DFT results

LiRhAl2 (space group Fm-3m)
functional: r²SCAN
room-temperature resistivity: 9 μΩ-cm

Ru5Al intermetallic (space group P-62m, hexagonal)
functional: r²SCAN
room-temperature resistivity: 66 μΩ-cm

Ti3InB (titanium indium boride) (space group Pm-3m, cubic)
functional: GGA-PBEsol
room-temperature resistivity: 59 μΩ-cm

TiNb3C2P2 (space group P3m1)
functional: r²SCAN
room-temperature resistivity: 18 μΩ-cm